First-principles data

Q: What does PBEsol give for Na3LiI4 (Pm-3m) (remark: doubtful: the cell and its end members may not have kept one structure)?
A: The energy of mixing from NaI and LiI in the Fm-3m structure is 17.77 meV/atom.